First-principles data

Crystal; Space group; Case; Method; Remark; Result
TaP; I4_1md; arsenic on the phosphorus site, substituted fraction x = 1/18; r²SCAN-L; -; calculated energy separation between the highest filled and lowest empty states 0.000 eV
AgFe2GaTe4; I-42m; rhodium on the iron site, substituted fraction x = 1/8; vdW-DF; doubtful: the moment doesn't fit the electron count, so bands are partly filled on this k-mesh; calculated energy separation between the highest filled and lowest empty states 0.000 eV
AgCrTiS4; I2_12_12_1; arsenic on the sulfur site (next to 1 Ag, 2 Cr and 1 Ti), substituted fraction x = 1/16; mBEEF; doubtful: the moment doesn't fit the electron count, so bands are partly filled on this k-mesh; calculated energy separation between the highest filled and lowest empty states 0.000 eV
GaTaO4; Pnc2; neutral missing tantalum atom, supercell of 24 atoms; HSE06; -; "calculated energy separation between the highest filled and lowest empty states 0.000 eV; total spin moment per cell 5 μ_B; largest on-site spin moment 0.820 μ_B"
HfBr2I2; P-1; tellurium on the iodine site, substituted fraction x = 1/12; PBE0; -; "calculated energy separation between the highest filled and lowest empty states 2.123 eV; total spin moment per cell 1 μ_B; largest on-site spin moment 0.562 μ_B"
Hg2Zn2STe3; Cm; cadmium on the zinc site (next to 4 Te), substituted fraction x = 1/8; SG4; doubtful: the k-points may have missed a band edge, or a crossing of bands; calculated energy separation between the highest filled and lowest empty states 0.056 eV
Na2Li2NpO5; Cm; -; DD-RSH-CAM; -; "calculated energy separation between the highest filled and lowest empty states 5.869 eV; largest on-site spin moment 1.490 μ_B"
Si2GeSn; Ama2; phosphorus on the germanium site, substituted fraction x = 1/8; r2SCAN; -; calculated energy separation between the highest filled and lowest empty states 0.000 eV
K2PbHfSe4; P2/m; neutral potassium-on-lead antisite, supercell of 32 atoms; DD-RSH-CAM; -; calculated energy separation between the highest filled and lowest empty states 0.000 eV
Zn2SnSi2O8; C2/m; neutral tin-on-zinc antisite, supercell of 26 atoms; HISS; -; calculated energy separation between the highest filled and lowest empty states 2.330 eV
Rb2TlInO4; P2/m; neutral missing rubidium atom (site 2 of 2), supercell of 32 atoms; PBE0; -; "calculated energy separation between the highest filled and lowest empty states 0.000 eV; total spin moment per cell 1 μ_B; largest on-site spin moment 0.166 μ_B"
Sn3Ge12Si; P3m1; -; HSE06; -; calculated energy separation between the highest filled and lowest empty states 0.070 eV